optB86b-vdW gives Al₂Ta₃Ti₃C₄ (space group P3̄m1) a volume per atom of 13 Å3/atom.

rVV10 gives Sr3Bi2Se6 (space group R-3m) (-0.5% uniaxial strain along [1-100]) a volume per atom of 31 Å3/atom.

PBEsol gives Nb₂Zr (space group Cmcm) a volume per atom of 19 Å3/atom.

HSE06 predicts that Al₃Rh₂Nb (space group P4/mmm) has a volume per atom of 14 Å3/atom.

r2SCAN+SOC gives Ga₂PtAgTi₂ (space group P6̄m2) a volume per atom of 16 Å3/atom.

PBEsol gives Zn₂Cd₂CaS₅ (space group R3m) a volume per atom of 23 Å3/atom.

HSE06 gives MnPtO3 (space group R-3) a volume per atom of 11 Å3/atom.

PET-OMAD-S (machine-learned potential) gives ordered GaP₀.₅Sb₀.₅ (space group Cm) a volume per atom of 24 Å3/atom.

r²SCAN predicts that Ag₄PtPd₄ (space group I4/mmm) (uniaxially strained by +2% along [001]) has a volume per atom of 16 Å3/atom.

PBEsol gives MgCd3S2Se2 (space group R-3m) a volume per atom of 20 Å3/atom.

HSE06 predicts that Cu₂V (space group Cmcm) has a volume per atom of 12 Å3/atom.

PBEsol gives NiPt₂Y₂ (space group Immm) a volume per atom of 19 Å3/atom.